Simulation summary

Q: What does r2SCAN+rVV10 give for a neutral tellurium monovacancy in lanthanum indium telluride La₃InTe₂ (Immm, no. 71) (Te-rich)?
A: The E_form is 4.79 eV.

Q: What does r2SCAN give for a neutral oxygen monovacancy in barium tantalum oxide Ba₈Ta₇O₂₄ (P3m1, no. 156) (O-rich)?
A: The E_form is 5.66 eV.

Task: estimate the r2SCAN result for a neutral nitrogen monovacancy in zirconium titanium nitride ZrTi₄N (C2/c, no. 15) (N-rich).
Answer: E_form 4.35 eV

Q: What does r2SCAN give for a neutral tantalum monovacancy in yttrium tantalum oxide YTa₃O₉ (P2₁/m, no. 11) (Ta-rich)?
A: The E_form is 14.80 eV.

Q: What does r2SCAN give for a neutral platinum monovacancy in Zr-Pt compound Zr₇Pt₃ (P6₃mc, no. 186) (Pt-rich)?
A: The E_form is 3.69 eV.

Task: estimate the r2SCAN result for a neutral copper monovacancy in Pr-Cu-Ag compound PrCu₄Ag (F-43m, no. 216) (Cu-rich).
Answer: E_form 0.87 eV

Q: What does r2SCAN give for a neutral oxygen monovacancy in NaInW₂O₈ (sodium indium tungstate) (P2/c, no. 13) (O-rich)?
A: The E_form is 4.32 eV.

Task: estimate the r2SCAN result for a neutral Zn vacancy in MgCdZn2S4 (I-42m) (Zn-rich).
Answer: E_form 4.68 eV

Q: What does r2SCAN give for a neutral O vacancy in GaNbO4 (C2/m) (O-rich)?
A: The E_form is 5.37 eV.

Q: What does r2SCAN give for a neutral nitrogen monovacancy in hafnium titanium nitride Hf₂TiN₂ (C2/m, no. 12) (N-rich)?
A: The E_form is 4.20 eV.

Task: estimate the r2SCAN result for a neutral selenium monovacancy in CuInGeSe₄ (I-4, no. 82) (Se-rich).
Answer: E_form 1.85 eV

Q: What does r2SCAN+rVV10 give for a neutral B vacancy in MgAlBO4 (Pnma) (B-rich)?
A: The E_form is 10.30 eV.